Computed values

Compound  Symmetry  Case  Theory  Remark  Result
ordered W0.8Mo0.2  Fmmm, no. 69  +0.8% [010] uniaxial strain  DFT (PBEsol)  -  electronic density of states near the Fermi level (within about 0.2 eV) 0.505 states/eV per atom; total energy per atom referenced to zero strain 1.096 meV per atom; σ (uniaxial, tension positive) 2.951 GPa
SnSiC  P-3m1, no. 164  lattice fixed to that of GeSiC  HSE06 hybrid DFT  -  electronic density of states near the Fermi level (within about 0.2 eV) 0.042 states/eV per atom
BaZnGe  P63/mmc, no. 194  -  DFT (PBEsol)  -  electronic density of states near the Fermi level (within about 0.2 eV) 0.293 states/eV per atom
AgIr2Sn2  P-3m1, no. 164  -  vdW-DF-cx  -  electronic density of states near the Fermi level (within about 0.2 eV) 0.492 states/eV per atom
AgNi2Cu3  P6/mmm, no. 191  -  HSE12s  doubtful: the k-mesh, or the interpolation on it, may be too coarse  electronic density of states near the Fermi level (within about 0.2 eV) 0.320 states/eV per atom
Sc4Au3In  R-3m, no. 166  at 4.5 gigapascals  DFT-LDA  -  electronic density of states near the Fermi level (within about 0.2 eV) 0.797 states/eV per atom
Ag2Cu3Zn  P4/mmm  -  v2-sregTM  -  electronic density of states near the Fermi level (within about 0.2 eV) 0.295 states/eV per atom
Hf2WB2  P4/mbm, no. 127  lattice fixed to that of Ta2WB2  DFT (PBEsol)  -  electronic density of states near the Fermi level (within about 0.2 eV) 0.417 states/eV per atom